Simulation summary

Crystal & Case & Functional & Remark & Breaking Rh-O bond distance at the TS [Å] & Imaginary frequency of the transition state (magnitude, rigid slab) [cm^-1] & q_ads(TS), net Bader charge [e] & E_ZPE(TS) − E_ZPE(IS) [eV] \\
\hline
the reaction Rh(acac)2* → Rh(acac)* + acac* on Si-terminated MnP-type RhSi(011) (axes b < a < c) & acac: acetylacetonate & rev-vdW-DF2 & - & 3.06 & 72 & -2.01 & 0.00 \\
the reaction Rh(acac)(cod)* → Rh(cod)* + acac* on Rh(111) precovered with 3.8 NH per nm² & 1.57 nm² cell, acac: acetylacetonate, cod: 1,5-cyclooctadiene & rev-vdW-DF2 & DFT didn't follow the whole path & 2.37 & 60 & -0.53 & -0.05 \\
reaction Rh(CH3C(O)CC(CH3)O)(acac)2* → Rh(acac)2* + CH3C(O)CC(CH3)O* on Al/Rh-terminated RhAl(110) & acac: acetylacetonate & rev-vdW-DF2 & the barrier may be too low, as DFT didn't follow the whole path; the barrier may be far too high, as the path may not begin at the reactant's lowest pose; the saddle is mainly another motion than the bond's breaking & 3.02 & 54 & -2.94 & -0.05 \\